According to rev-vdW-DF2, atomic F on the Cu(100) surface (1.7 F atoms/nm², most stable site) (remark: has an imaginary mode, so a lower structure may lie near) has an imaginary vibrational frequency of F in the fixed host (lowest of three modes) of 115 cm⁻¹, a vibrational frequency of F in the fixed host (middle of three modes) of 242 cm⁻¹ and a vibrational frequency of F in the fixed host (highest of three modes) of 346 cm⁻¹.